First-principles data

With r²SCAN, we obtain for Ba3LaO4 (space group C2/m) a density of 6.31 g/cm³, an energy above competing phases of 26 meV/atom and a states at Fermi level of 0.22 per eV per atom.

Calculations on TiMoTc2 (space group Fm-3m) with r²SCAN yield a bulk modulus of 261 GPa.

With r²SCAN, we obtain for Sr2MnO4 (space group I4/mmm) a formation energy of -2.77 eV per atom.

With Meep, on r2SCAN+rVV10, we obtain for SrRhP (space group P2_1/c) a wire-grid extinction ratio at 365 nm of 17.5 dB and a wire-grid transmittance at 365 nm of 64 %.

Calculations on La3Pd7Ge4 (space group C2/m) with r²SCAN yield a net magnetic moment of 0.00 μB per atom.

Calculations on alpha-Ti (space group P6_3/mmc) with r²SCAN yield a spin polarisation of the current, negative for the minority spin of 0.00 %, a lowest plasma frequency of any direction of 3.86 eV, a highest plasma frequency of any direction of 4.17 eV, a resistivity times mean free path of 11.8 10⁻¹⁶ Ω m², a resistivity times mean free path, along the best axis of 10.2 10⁻¹⁶ Ω m² and a resistivity times mean free path, along the worst axis of 12.9 10⁻¹⁶ Ω m².

Calculations on Ti8C4N3 (space group C2/m) with r²SCAN yield a density of 5.01 g/cm³, an energy above competing phases of 30 meV/atom, a cohesive energy of 6.87 eV/atom and a states at Fermi level of 0.29 per eV per atom.

With r2SCAN+rVV10, we obtain for γ-Nb4N3 (space group I4/mmm) a net magnetic moment of 0.00 μB per atom.

Calculations on the SbP2O7 (011) surface (space group P2_1/c) with r²SCAN yield a surface energy of 0.83 J/m².

With r2SCAN, with independent particles, we obtain for Fe7Co (space group Im-3m) a film's extinction coefficient k at 365 nm of 2.88 and a film's refractive index n at 365 nm of 2.90.

Calculations on zinc-blende ZnS (space group F-43m) with DD-r2SCANH with spin-orbit coupling yield an excess of the least direct gap over the band gap by DD-r2SCANH of 0.00 eV.

With r²SCAN, we obtain for Cu3Al (space group Pmmn) a bulk modulus of 152 GPa.